DFT results

compound; symmetry; theory; DMC correction to the cohesive energy [eV atom⁻¹]
KSeO3; #11; diffusion Monte Carlo on cohesion (with LDA's fixed nodes, against r2SCAN); -0.04